Simulation summary

GaCuTiZr (F$\bar{4}$3m) was studied in r²SCAN, where its mean Bader charge (Zr) equals 1.24 e, its mean Bader charge (Ti) equals 1.09 e, its mean Bader charge (Cu) equals -1.00 e and its mean Bader charge (Ga) equals -1.33 e.
Within r²SCAN, In$_5$Tb$_3$S$_{12}$ (P2$_1$/m) is found to have an elastic constant (C44) of 13.4 GPa, an elastic constant (C55) of 30.4 GPa, an elastic constant (C66) of 31.0 GPa, an elastic constant (C15) of -9.1 GPa, an elastic constant (C25) of -6.1 GPa and an elastic constant (C35) of -10.3 GPa.
AgBaP (P$\bar{6}$m2) was studied in r2SCAN+rVV10, where its hole mass (in the ab plane) equals 0.18 m_e and its hole mass (along c) equals 1.1 m_e.
PuBiBa$_2$O$_6$ (C2/m) was studied in r2SCAN+U, where its quadrupole coupling size (Bi) equals 18.9 MHz and its highest NQR line (Bi) equals 3.15 MHz.
Ca3LaIn2 (Pmc21) was studied in r²SCAN, where its shear modulus equals 17.2 GPa, its Young's modulus equals 43.6 GPa, its Poisson ratio equals 0.27, its density equals 4.13 g/cm³, its hydrostatic bulk modulus equals 29.9 GPa and its universal anisotropy index equals 1.1.
Within r²SCAN, Cs3Mg2H7 (I4/mmm) is found to have an electron density of states mass of 1.3 m_e, an effective density of conduction states at 300 K of 3.7e+19 per cm³, a distance to the next conduction band of 0.96 eV, a hole mass of 1.2 m_e, a hole density of states mass of 3.6 m_e and an effective density of valence states at 300 K of 1.7e+20 per cm³.
Bi$_2$ZnSr (I4/mmm) was studied in r2SCAN+rVV10, where its elastic constant (C11) equals 86.5 GPa, its elastic constant (C12) equals 35.2 GPa, its elastic constant (C13) equals 23.1 GPa, its elastic constant (C33) equals 44.8 GPa, its elastic constant (C44) equals 18.2 GPa and its elastic constant (C66) equals 39.0 GPa.
Cu2MgSiTe4 (I-42m) was studied in r2SCAN+rVV10, where its mean electron effective mass equals 0.39 m_e.
InSc$_2$Na$_3$Se$_6$ (C2/m) was studied in r²SCAN, where its nearest neighbours (Sc–Se) equals 2.73 Å, its nearest neighbours (In–Se) equals 2.77 Å and its nearest neighbours (Na–Se) equals 2.97 Å.
Within r2SCAN+rVV10, La3InTe2 (Immm) is found to have an elastic constant (C44) of 17.3 GPa, an elastic constant (C55) of 60.5 GPa and an elastic constant (C66) of 14.9 GPa.
rubidium lead bromide (Cmcm) was studied in r2SCAN+rVV10, where its field gradient Vzz (Rb) equals 0.26 ×10²¹ V/m², its field gradient's asymmetry (Rb) equals 0.16, its quadrupole coupling size (Rb) equals 0.852 MHz, its highest NQR line (Rb) equals 0.428 MHz, its field gradient Vzz (Pb) equals 3.97 ×10²¹ V/m² and its field gradient's asymmetry (Pb) equals 0.94.
AlFe$_6$Zr$_5$ (Immm) was studied in r²SCAN, where its resistivity times mean free path along worst axis equals 14.9 ×10⁻¹⁶ Ω m² and its spin polarisation of current equals 19 %.
Within r²SCAN, Y2Pt4GaGe3 (P-4m2) is found to have an interband ε2 (3 eV) of 8.9 and an interband ε2 (5 eV) of 8.0.
Within r²SCAN, Y6Al2SiS14 (P3) is found to have a distance to the next valence band of 0.00 eV.
AuAsTe$_4$ (C2/m) was studied in r2SCAN+rVV10, where its interband ε2 (3 eV) equals 6.0 and its interband ε2 (5 eV) equals 2.3.
Within r²SCAN, GaLa$_2$Si (Amm2) is found to have a colour CIELAB (L*) of 74, a colour CIELAB (a*) of 0.00, a colour CIELAB (b*) of -3 and a colour CIELAB (C*) of 3.